Compound & Case & Method & Remark & Shortest distance from the molecule's F to the surface's Ta [Å] & Shortest distance from the molecule's Mo to the surface's N [Å] & Elongation of the molecule's most stretched Mo-F bond on adsorption [%] & Net Bader charge of the adsorbed molecule [e] \\
\hline
bare cubic TaN(100), distorted & MoF6 adsorbed, 1.54 nm² cell & r2SCAN+rVV10 & a structure isn't fully relaxed; the ideal slab's distortion is peculiar to this cell & 2.06 & 2.19 & 17 & -1.90 \\